We ran r2SCAN+rVV10 on CaLa2InN (P4/mmm, tetragonal) and found that its states at the Fermi level per eV per atom of its element (Ca 3d) is 0.15, its states at the Fermi level per eV per atom of its element (La 5d) is 0.38, its states at the Fermi level per eV per atom of its element (La 4f) is 0.027, its states at the Fermi level per eV per atom of its element (In 5s) is 0.007, its states at the Fermi level per eV per atom of its element (In 5p) is 0.42 and its states at the Fermi level per eV per atom of its element (N 2p) is 0.016.
When LaIrSb2 (Cmmm, orthorhombic) is calculated with r2SCAN+rVV10, the energy of formation is -0.84 eV/atom.